Zr grain-boundary diffusion in fcc Cu along the Σ5 (210)[001] symmetric tilt boundary | DFT-PBEsol (remark: the same calculation in r2SCAN missed its lab check) | E_m(Zr_Cu–V_Cu) along [001] 1.77 eV | energy barrier for Zr interstitial or interstitialcy migration along [12̄0] 1.53 eV